Calculations on the exit-channel complex of the protolysis RuHF4(g) + H2(g) → RuH2F3(g) + HF(g) (quartet) with ωB97X-V yield a total Hirshfeld charge of the reactant 1 fragment of -0.21 e and an integrated spin density on the atoms of reactant 1 of 2.76.